First-principles data

orthorhombic C$_3$GeSi$_4$ (Amm2, No. 38), neutral Ge antisite on the Si site (Ge$_{\mathrm{Si}}$) (next to 2 C), supercell size: 32 atoms, reference: pure elements
functional: PET-OMat-S (machine-learned potential)
defect formation energy: 0.97 eV

SrLaGaO4 (I4mm), neutral Sr-on-La antisite, 35-atom cell, from the pure elements
functional: WC
remark: doubtful: it includes the strain energy of another functional's geometry
defect formation energy: 3.31 eV

tetragonal HfO$_4$Zr (P$\bar{4}$m2, No. 115), neutral vacancy on the Zr sublattice (V$_{\mathrm{Zr}}$), supercell size: 24 atoms, reference: pure elements
functional: PET-OMat-S (machine-learned potential)
defect formation energy: 16.12 eV

orthorhombic Al$_4$Nb$_3$O$_{16}$Ta (Immm, No. 71), neutral Nb antisite on the Al site (Nb$_{\mathrm{Al}}$) (site 2 of 2), supercell size: 24 atoms, reference: pure elements
functional: r2SCAN
remark: doubtful
defect formation energy: 1.57 eV

rhombohedral CHf$_5$N$_4$ (R$\bar{3}$m, No. 166), neutral vacancy on the Hf sublattice (V$_{\mathrm{Hf}}$) (site 3 of 3), supercell size: 30 atoms, reference: pure elements
functional: PET-OMAD-S (machine-learned potential)
defect formation energy: 5.05 eV

monoclinic PtSn$_4$ (C2/c, No. 15), neutral interstitial O atom (O$_{\mathrm{i}}$), Sn-rich case, periodic cell with 30 atoms
functional: LAK
remark: doubtful: it includes the strain energy of another functional's geometry
defect formation energy: -2.13 eV

TaWMo2N4 (P2/m), neutral W-on-Mo antisite (site 1 of 2), 32-atom cell, from the pure elements
functional: PET-OMat-S (machine-learned potential)
defect formation energy: 0.46 eV

rhombohedral Ge$_6$Si$_3$Sn (R3m, No. 160), neutral interstitial O atom (O$_{\mathrm{i}}$), supercell size: 30 atoms, reference: pure elements
functional: MACE-MPA-0 (machine-learned potential)
defect formation energy: -2.29 eV

AgNO3 (R3c), neutral Ag vacancy, 40-atom cell, from the pure elements
functional: PBE
defect formation energy: 0.49 eV

trigonal OsPTi (P31m, No. 157), neutral vacancy on the Os sublattice (V$_{\mathrm{Os}}$), supercell size: 27 atoms, reference: pure elements
functional: PBEsol
defect formation energy: 0.80 eV

Li3PS2Se2 (Fmm2), neutral S-on-Se antisite, 32-atom cell, from the pure elements
functional: PBE
defect formation energy: -0.34 eV

Mg2NCl (R-3m), neutral Mg vacancy, 28-atom cell, from the pure elements
functional: SevenNet-0 (machine-learned potential)
defect formation energy: 4.34 eV

alpha-quartz GeO2 (P3221), neutral O vacancy, 27-atom cell, Ge-rich
functional: LDA
remark: doubtful: it includes the strain energy of another functional's geometry
defect formation energy: 0.71 eV

Ge3N4 (P31c), neutral N interstitial, 28-atom cell, N-rich
functional: LDA
defect formation energy: 4.22 eV

InAlO3 (R3c), neutral H interstitial, 40-atom cell, from the pure elements
functional: PBE
defect formation energy: 1.91 eV

rhombohedral Ga$_2$NP (R3m, No. 160), neutral vacancy on the Ga sublattice (V$_{\mathrm{Ga}}$) (next to 3 N and 1 P), supercell size: 28 atoms, reference: pure elements
functional: PET-MAD-S 1.6 (machine-learned potential)
defect formation energy: 3.89 eV

LaYAl2O6 (Imm2), neutral Y-on-La antisite, 60-atom cell, from the pure elements
functional: PBEsol
remark: doubtful: it includes the strain energy of another functional's geometry
defect formation energy: 0.14 eV

TiC (R-3m), neutral C vacancy, under +3% of biaxial strain in the (111) plane, 32-atom cell, C-rich
functional: r2SCAN
defect formation energy: 1.04 eV

Zn2TiO4 (P4322), neutral H interstitial, 28-atom cell, from the pure elements
functional: LDA
remark: doubtful: it includes the strain energy of another functional's geometry
defect formation energy: 0.78 eV

LaYAl6 (P-6m2), neutral Al interstitial, 48-atom cell, from the pure elements
functional: PET-OMAD-S (machine-learned potential)
defect formation energy: 2.26 eV

anatase-type O$_2$Zr, neutral vacancy on the O sublattice (V$_{\mathrm{O}}$), O-rich case, periodic cell with 30 atoms
functional: PBEsol
remark: doubtful: it includes the strain energy of another functional's geometry
defect formation energy: 6.55 eV

monoclinic AlGaO$_3$ (Cm, No. 8), neutral vacancy on the O sublattice (V$_{\mathrm{O}}$) (next to 3 Al), supercell size: 30 atoms, reference: pure elements
functional: PBEsol
defect formation energy: 6.58 eV

briartite (Cu$_2$FeGeS$_4$), neutral vacancy on the Ge sublattice (V$_{\mathrm{Ge}}$), supercell size: 32 atoms, reference: pure elements
functional: PBE
remark: not the ground state
defect formation energy: 1.74 eV

rhombohedral GeSi$_3$ (R3m, No. 160), neutral vacancy on the Si sublattice (V$_{\mathrm{Si}}$) (site 3 of 6), Si-rich case, periodic cell with 32 atoms
functional: PBE
remark: doubtful: the cell, or its vacuum, may be too small for this result
defect formation energy: 2.98 eV

tetragonal Al$_4$CuRu (P4/mmm, No. 123), neutral interstitial C atom (C$_{\mathrm{i}}$), supercell size: 24 atoms, reference: pure elements
functional: PBE
remark: doubtful: it includes the strain energy of another functional's geometry
defect formation energy: 1.00 eV

Hf2SnSiO8 (I-4m2), neutral Sn vacancy, 48-atom cell, from the pure elements
functional: optB88-vdW
remark: doubtful: it includes the strain energy of another functional's geometry
defect formation energy: 9.82 eV

triclinic Ge$_5$Si$_3$ (P1, No. 1), neutral vacancy on the Ge sublattice (V$_{\mathrm{Ge}}$) (site 10 of 10), Si-rich case, periodic cell with 32 atoms
functional: SevenNet-l3i5 (machine-learned potential)
defect formation energy: 1.73 eV

WMo3S8 (Pmm2), neutral S vacancy (site 3 of 4), 24-atom cell, from the pure elements
functional: PBE+D3(BJ)
defect formation energy: 3.36 eV

monoclinic NbO$_4$Y (P2$_1$, No. 4), neutral vacancy on the Nb sublattice (V$_{\mathrm{Nb}}$), supercell size: 24 atoms, reference: pure elements
functional: PBE
defect formation energy: 14.34 eV

InGaAl6N8 (Pm), neutral N vacancy (site 1 of 8), 32-atom cell, from the pure elements
functional: PBE
remark: doubtful: it includes the strain energy of another functional's geometry
defect formation energy: 4.29 eV

rhombohedral HgMgSeTe (R3m, No. 160), neutral vacancy on the Se sublattice (V$_{\mathrm{Se}}$), supercell size: 28 atoms, reference: pure elements
functional: PBEsol
defect formation energy: 2.30 eV

alpha-AlF$_3$, neutral vacancy on the F sublattice (V$_{\mathrm{F}}$), F-rich case, periodic cell with 32 atoms
functional: WC
remark: doubtful: it includes the strain energy of another functional's geometry
defect formation energy: 6.88 eV